Calculated properties

Calculations on the gas-phase dissociative ionization e⁻ + SMe → H2CS + H⁺ + 2 e⁻ (parent molecule: methanethiyl radical) with PBE0-D3(BJ)//ωB97X-D3(BJ) (remark: not checked against measurements) yield a thermochemical threshold energy at 0 K of 15.96 eV.